First-principles data

Crystal & Symmetry & System & Theory & Remark & Result \\
\hline
BaRuTeO6 & P312, no. 149 & - & DFT (r2SCAN) & - & cell volume per atom 15 Å^3/atom \\
La2NTe & P4/nmm, no. 129 & (100) slab, 9.4 Å film & optB86b-vdW & - & electron work function 2.8 eV \\
SnNi2Se2S & C2/m, no. 12 & - & SevenNet-l3i5 (machine-learned potential) & - & E_form -0.3 eV per atom \\
ZrTi2InB & P2/m, no. 10 & Hf-for-Zr substitution (HfZr), 1 in 6 & GAM & - & density of electronic states g(E) within roughly 0.4 eV on either side of the Fermi level 0.648 states/eV per atom \\
LaCo4B & P6/mmm, no. 191 & Ni-for-Co substitution (NiCo) (6-fold site), 4.17% Ni & hybrid DFT (HSE06) & doubtful: the cells may be in different spin or electronic states, so their differences needn't come from the stated change & density of electronic states g(E) within roughly 0.4 eV on either side of the Fermi level 0.373 states/eV per atom; spin polarisation in the vicinity of the Fermi level -19.52 %; net spin magnetic moment per cell 33.33 Bohr magnetons; largest atomic spin magnetic moment 2.232 Bohr magnetons \\
Ga2In2As3Sb & Cmm2, no. 35 & - & DFT (r2SCAN) & - & unit cell dimension a 8.496 Å; b-axis length 8.452 Å; unit cell dimension c 6.045 Å; density ρ 5.475 g/cm^3; average nearest-neighbor distance 2.554 Å; mean In–neighbor distance (4 nearest neighbors) 2.673 Å \\
Ge3N4 & I41/amd & Ru substituting for Ge (6-fold site), 1 in 12 & DFT (r2SCAN) & - & net spin magnetic moment per cell 2 Bohr magnetons \\
half-Heusler ErAuSn & F-43m, no. 216 & - & v2-sregTM & - & density of electronic states g(E) within roughly 0.2 eV on either side of the Fermi level 2.629 states/eV per atom; average Fermi velocity 0.509 10⁵ m/s; spin polarisation in the vicinity of the Fermi level -93.49 %; largest atomic spin magnetic moment 2.806 Bohr magnetons \\
NbZn & P4/nmm, no. 129 & - & optB88-vdW & - & cell volume per atom 17 Å^3/atom \\
Ta2CrFe3 & R-3m, no. 166 & - & DFT (LDA) & - & density of electronic states g(E) within roughly 0.4 eV on either side of the Fermi level 1.431 states/eV per atom; spin polarisation in the vicinity of the Fermi level -11.12 %; largest atomic spin magnetic moment 0.865 Bohr magnetons \\
BiSO3F & P2_1/m, no. 11 & (110) slab, 7.6 Å film & DFT (PBEsol) & - & computed minimum vertical band gap 3.277 eV \\
Sn8Bi2As3P & Pm & - & MACE-MPA-0 (machine-learned potential) & - & bulk elastic modulus 43 GPa \\
Nb2CrFe3 & R-3m, no. 166 & neutral Cr monovacancy (VCr), 24-atom cell & DFT (PBEsol) & doubtful: two programs disagree under PBEsol & net spin magnetic moment per cell 7.755 Bohr magnetons \\
K4CdCl6 & R-3c & - & DSH & - & computed widest gap in the density of states around E_F 7.625 eV; computed occupied-unoccupied gap 7.625 eV \\
IrCu2Al4 & Cmmm, no. 65 & - & HSE12s & - & density of electronic states g(E) within roughly 0.4 eV on either side of the Fermi level 0.194 states/eV per atom \\
UCuPO & P4/nmm & - & hybrid DFT (HSE06) & - & computed electronic band gap 0.0 eV \\
Ti2WC2 & R3m, no. 160 & - & hybrid DFT (HSE06) & - & density of electronic states g(E) within roughly 0.4 eV on either side of the Fermi level 0.184 states/eV per atom \\
Ti4CrPd3 & P4/mmm, no. 123 & - & MACE-MPA-0 (machine-learned potential) & - & E_form -0.4 eV per atom \\
FeAsTe & P21/c & (110) surface, 8.2 Å film & EV93 & - & largest atomic spin magnetic moment 2.722 Bohr magnetons \\
Ta2Nb6AsP7 & Pm, no. 6 & neutral P monovacancy (VP) (site 2 of 7), 32-atom cell & DFT (r2SCAN) & - & mean radial shift ⟨Δr⟩ of the defect's first neighbours (negative if inward) 0.022 Å; maximum host-atom displacement 0.068 Å \\
PdNiCu2 & R-3m, no. 166 & (10-10) slab, 6.0 Å film & HISS & - & magnetization M 0.3 μ_B/atom \\
TiPdSi & Pnma, no. 62 & - & DFT (r2SCAN) & - & computed occupied-unoccupied gap 0.000 eV \\
ZrCo4Cu & F-43m, no. 216 & Cd-for-Cu substitution (CdCu), 1 in 4 & BEEF-vdW & - & density of electronic states g(E) within roughly 0.4 eV on either side of the Fermi level 1.169 states/eV per atom; spin polarisation in the vicinity of the Fermi level -61.93 %; net spin magnetic moment per cell 18.08 Bohr magnetons; largest atomic spin magnetic moment 1.322 Bohr magnetons \\
SrAgBiSe3 & P2_1/m, no. 11 & (010) slab, 6.3 Å film & DFT (PBEsol) & - & electron affinity χ 3.8 eV \\